Calculated properties

triclinic ReTe2 (rhenium ditelluride) (space group P-1) by hybrid DFT (HSE06) → calculated least direct gap 1.26 eV, calculated band gap with spin-orbit coupling 0.82 eV